Simulation summary

Ba2Sm2Mn4O11 (space group Ibam) by a study of an altermagnet's splitting in HSE06 (with r2SCAN's k-mesh correction) (remark: from a coarse k-mesh) => mean AM spin splitting at the HSE06 level 0.004 eV